Computed values

Within the study of a defect in HSE06 (with r2SCAN's lattice and size correction), Se on As's site in CuAsSe (Pbcn) is found to have a donor level below the CBM (HSE06) of 0.63 eV, a HSE06 defect acceptor level above the VBM of 0.57 eV and a min(ET − EV, EC − ET) for the deepest defect level in HSE06 of 0.08 eV. The N_O defect in bismuth molybdenum oxide Bi₂₈Mo₂O₄₇ (#1) was studied in r2SCAN, against HSE06's band edges, where its deepest defect level measured from the nearest band edge equals 1.07 eV, its acceptor transition level relative to the valence band maximum equals 1.07 eV, its defect capture barrier Eb (classical) equals 0.60 eV and its acceptor PL peak energy equals 0.98 eV.